Zr₃TaNi₂ (Fmm2, orthorhombic) by PBEsol+DMFT → calculated VBM–CBM gap 0.00 eV
ordered Cs₀.₂K₀.₄Rb₀.₄F (C2/m, monoclinic) by HLE17 → calculated VBM–CBM gap 7.79 eV
TaNbN (P-3m1, trigonal) by PBEsol+DMFT → calculated VBM–CBM gap 0.00 eV
ordered LaOCl₀.₅I₀.₅ (P4mm, tetragonal) by HSE12s → calculated VBM–CBM gap 5.00 eV
Fr₅CuO₂Po (P4/mmm, tetragonal), uniaxially strained by +0.5% along [110] by HSE06 → calculated VBM–CBM gap 1.30 eV
InAl₂NP₂ (Imm2, orthorhombic), pressurized to 2 GPa by MN15 → calculated VBM–CBM gap 3.25 eV
Ag₂CoBr₄ (I-42m, tetragonal) by HSE06 → calculated VBM–CBM gap 3.45 eV
lithium bifluoride (R-3m, rhombohedral) by LDA → calculated VBM–CBM gap 8.03 eV
Rb2InBiI6 (R-3), on the lattice of Cs2InBiI6 by HSE06 → calculated VBM–CBM gap 1.56 eV
SrInAlSe₄ (P4/nbm, tetragonal) by HSE06 → calculated VBM–CBM gap 2.48 eV
Rb₂NaInI₃Cl (Pm, monoclinic) by GW (G0W0 from r²SCAN) → calculated VBM–CBM gap 4.64 eV
SrCaMgTeO₆ (Cm, monoclinic) by PBEsol → calculated VBM–CBM gap 2.90 eV